Computed values

With DFT-PBEsol, we obtain for BaNiSn2 in R-3m, no. 166 a bulk modulus of 57 GPa.

With PET-OMat-S (machine-learned potential), we obtain for FeHZr in Pmma, no. 51 a bulk modulus of 129 GPa.

With MACE-MPA-0 (machine-learned potential), we obtain for AgAu4Mn in P4/mmm, no. 123 (remark: not the ground state) a bulk modulus of 110 GPa.

With rigid-ion Morse (force field), we obtain for Al4O10SiZr in Amm2, no. 38 a bulk modulus of 210 GPa.

With MACE-MPA-0 (machine-learned potential), we obtain for MnNi3Te4 in P-43m, no. 215 (remark: not the ground state) a bulk modulus of 32 GPa.

With PET-MAD-S 1.6 (machine-learned potential), we obtain for Al3In2P3S3 in Pmm2, no. 25 a bulk modulus of 49 GPa.

With SevenNet-l3i5 (machine-learned potential), we obtain for La2Pd2Sn in P4/mbm a bulk modulus of 71 GPa.

Calculations on GaIn2Mg3 in Cmmm, no. 65 with DFT-PBEsol yield a bulk modulus of 46 GPa.

Calculations on Ru3CuAl6 in Amm2 with MACE-MPA-0 (machine-learned potential) yield a bulk modulus of 165 GPa.

With PET-OMat-S (machine-learned potential), we obtain for Co3RhRu in Cm, no. 8 a bulk modulus of 109 GPa.

With DFT-HSE06, we obtain for Ba2MnO6Zr in Fm-3m, no. 225 (remark: not the ground state) a bulk modulus of 175 GPa.

With MACE-MPA-0 (machine-learned potential), we obtain for RhRuVZn in F-43m, no. 216 a bulk modulus of 220 GPa.

With DFT-PBEsol, we obtain for IrSbZr in P-42m, no. 111 a bulk modulus of 151 GPa.

With PET-OMat-S (machine-learned potential), we obtain for Y4SiSeS2 in P2/m a bulk modulus of 76 GPa.

Calculations on CuEuGa2Zn in I2_12_12_1, no. 24 with PET-OMat-S (machine-learned potential) yield a bulk modulus of 62 GPa.

Calculations on TiNb3Mo4 in Pmmm with vdW-DF2 yield a bulk modulus of 182 GPa.

With PET-OMAD-S+D3(BJ) (machine-learned potential), we obtain for Bi2BrI5 in P1, no. 1 a bulk modulus of 16 GPa.

With PET-OMat-S (machine-learned potential), we obtain for AgNi3Sn3 in Cm, no. 8 a bulk modulus of 97 GPa.

Calculations on Co3Nb2Sn in P6_3/mmc, no. 194 with DFT-PBEsol yield a bulk modulus of 220 GPa.

Calculations on S2TeY2 in Immm, no. 71 with HSE12 yield a bulk modulus of 51 GPa.

Calculations on O8Pd5 in F-43m, no. 216 with DFT-r2SCAN yield a bulk modulus of 131 GPa.

With DFT-PBEsol, we obtain for AsBeHSr in P3m1, no. 156 a bulk modulus of 63 GPa.

Calculations on AuMgO2 in Cmmm, no. 65 with DFT-PBEsol yield a bulk modulus of 148 GPa.

Calculations on Ge4Nb4PdPt3 in Pm, no. 6 with DFT-r2SCAN yield a bulk modulus of 201 GPa.

Calculations on FeMn2Sn in F-43m, no. 216 with DFT-PBEsol (remark: doubtful) yield a bulk modulus of 155 GPa.

Calculations on Ag4CdCu6Zn in Amm2, no. 38 with MACE-MPA-0 (machine-learned potential) yield a bulk modulus of 99 GPa.

With DFT-PBEsol, we obtain for AsGeRu2Sr in I4mm, no. 107 a bulk modulus of 98 GPa.

Calculations on Al3Ga2InSe3Te3 in Cm, no. 8 with PET-OMAD-S+D3(BJ) (machine-learned potential) yield a bulk modulus of 31 GPa.

Calculations on Mg2Au3Cu in Cmmm with PET-MAD-S 1.6 (machine-learned potential) yield a bulk modulus of 84 GPa.

Calculations on InAl3N2P2 in P3m1 with PET-MAD-S 1.6 (machine-learned potential) yield a bulk modulus of 105 GPa.

With r2SCAN+D3(BJ), we obtain for SSnTe in P4_2mc, no. 105 a bulk modulus of 26 GPa.

Calculations on Al3GeMnSiY3 in P-6, no. 174 with DFT-PBEsol yield a bulk modulus of 96 GPa.